First-principles data

## antiperovskite Mn4N (Pm-3m)
GGA-PBEsol results
remark: doubtful
near-Fermi-level density of states (DOS, window half-width ≈ 0.2 eV): 1.003 states/eV per atom
electron spin polarization in an energy window around EF: 57.81 %
largest atomic spin magnetic moment: 3.099 μ_B
experiment: ordered moment 3.8 μB (for Mn, 1a site)

## CoPtNi4Cu2 (P3m1, #156)
GGA-PBEsol results
a: 2.549 Å
unit-cell parameter c: 32.63 Å
D_calc: 11.14 g/cm3
average nearest-neighbor distance: 2.456 Å
smallest first-neighbour distance of nickel: 2.406 Å
longest Ni–neighbour distance in the first coordination sphere: 2.653 Å